## splitting of surface-bound BH into adsorbed boron and hydrogen atoms on Ir(111)
harmonic transition-state theory on optB88-vdW//rev-vdW-DF2 results
remark: the same calculation in rev-vdW-DF2 missed its lab check on barriers
log₁₀ of the forward rate constant k$_f$ (s⁻¹) at 200 °C: 8.2
log₁₀ of the forward rate constant k$_f$ (s⁻¹) at 300 °C: 9.1
log₁₀ of the forward rate constant k$_f$ (s⁻¹) at 400 °C: 9.6
base-10 logarithm of the per-site reverse rate constant in s⁻¹ at 300 °C and unit coverages: 11.4

## CHCHCHCHCHC(ads) → CHCHCCHCHC(ads) + H(ads) on the Ni(111) surface
harmonic transition-state theory on r2SCAN+rVV10//rev-vdW-DF2 results
remark: the same calculation in rev-vdW-DF2 missed its lab check on barriers
log₁₀ of the forward rate constant k$_f$ (s⁻¹) at 200 °C: 7.4
log₁₀ of the forward rate constant k$_f$ (s⁻¹) at 300 °C: 8.5
log₁₀ of the forward rate constant k$_f$ (s⁻¹) at 400 °C: 9.2
base-10 logarithm of the per-site reverse rate constant in s⁻¹ at 300 °C and unit coverages: 8.0

## acetylacetonate release SiClOC(CH$_3$)(CHC(CH$_3$)(O))* → acac* + SiCl* on mixed Co/Si-terminated CoSi$_2$(110), acac: acetylacetonate
harmonic transition-state theory on RPBE//rev-vdW-DF2 results
log₁₀ of the forward rate constant k$_f$ (s⁻¹) at 200 °C: 4.5
log₁₀ of the forward rate constant k$_f$ (s⁻¹) at 300 °C: 6.0
log₁₀ of the forward rate constant k$_f$ (s⁻¹) at 400 °C: 7.0
base-10 logarithm of the per-site reverse rate constant in s⁻¹ at 300 °C and unit coverages: 2.5

## MoO$_2$Cl$_2$* → MoO$_2$Cl* + Cl* on Si-terminated tetragonal MoSi$_2$(112) with 8.1 Cl/nm² preadsorbed, periodic surface cell of 1.24 square nanometres
harmonic transition-state theory on RPBE//rev-vdW-DF2 results
remark: the surface itself rearranges; the layer rearranges into a higher form than its reference, and a lower one may exist; it may split as it lands; the layer has a lower arrangement that the search missed; may include a further rebuilding of the surface; no saddle was found on the path; may be too fast, as any rise to the separated fragments isn't counted; the reactant is unbound in this method, so this means little
log₁₀ of the forward rate constant k$_f$ (s⁻¹) at 200 °C: 7.8
log₁₀ of the forward rate constant k$_f$ (s⁻¹) at 300 °C: 8.9
log₁₀ of the forward rate constant k$_f$ (s⁻¹) at 400 °C: 9.7

## SiHOH* → OH* + SiH* on Ru(10-15)
harmonic transition-state theory on optB88-vdW//rev-vdW-DF2 results
remark: the same calculation in rev-vdW-DF2 missed its lab check on barriers; the barrier may be far too high, as the path may not begin at the reactant's lowest pose
log₁₀ of the forward rate constant k$_f$ (s⁻¹) at 200 °C: 4.5
log₁₀ of the forward rate constant k$_f$ (s⁻¹) at 300 °C: 5.8
log₁₀ of the forward rate constant k$_f$ (s⁻¹) at 400 °C: 6.8
base-10 logarithm of the per-site reverse rate constant in s⁻¹ at 300 °C and unit coverages: 0.3

## the reaction Mo((CH3)3CN)2(N(CH3)2)2(NH3)* → Mo((CH3)3CN)2(HN(CH3)2)(N(CH3)2)(NH2)* on Mo/N-terminated β-Mo2N(001)
harmonic transition-state theory on optB88-vdW//rev-vdW-DF2 results
remark: the same calculation in rev-vdW-DF2 missed its lab check on barriers; the program warned about an electronic state; only an estimate, as no saddle converged; further bonds break past the saddle
log₁₀ of the forward rate constant k$_f$ (s⁻¹) at 200 °C: 1.8
log₁₀ of the forward rate constant k$_f$ (s⁻¹) at 300 °C: 3.7
log₁₀ of the forward rate constant k$_f$ (s⁻¹) at 400 °C: 5.1
log10(k$_{rev}$/s⁻¹) at 300 °C: 3.3

## reaction (Cp)* → cyclo[CCHCHCHCH]* + H* on Ru/Si-terminated CsCl-type RuSi(110)
harmonic transition-state theory on r2SCAN+rVV10//rev-vdW-DF2 results
remark: the same calculation in rev-vdW-DF2 missed its lab check on barriers; the barrier may be too low, as DFT didn't follow the whole path
log₁₀ of the forward rate constant k$_f$ (s⁻¹) at 200 °C: 2.9
log₁₀ of the forward rate constant k$_f$ (s⁻¹) at 300 °C: 4.9
log₁₀ of the forward rate constant k$_f$ (s⁻¹) at 400 °C: 6.2
base-10 logarithm of the per-site reverse rate constant in s⁻¹ at 300 °C and unit coverages: 5.8

## CH$_3$CCH$_3$* dissociation to CH$_3$CCH$_2$* + H* on the TiN(100) surface exposing both N and Ti
harmonic transition-state theory on optB88-vdW//rev-vdW-DF2 results
remark: the same calculation in rev-vdW-DF2 missed its lab check on barriers
log₁₀ of the forward rate constant k$_f$ (s⁻¹) at 200 °C: 5.5
log₁₀ of the forward rate constant k$_f$ (s⁻¹) at 300 °C: 7.1
log₁₀ of the forward rate constant k$_f$ (s⁻¹) at 400 °C: 8.2
base-10 logarithm of the per-site reverse rate constant in s⁻¹ at 300 °C and unit coverages: 5.6